With DFT-HSE06, we obtain for PaRbO3 (space group R-3) a calculated energy band gap of 5.46 eV.
Calculations on β-gallium oxide hydroxide with a fit to the RPA's screening (on r2SCAN's bands) yield a reciprocal screening length of 1.50 Å⁻¹.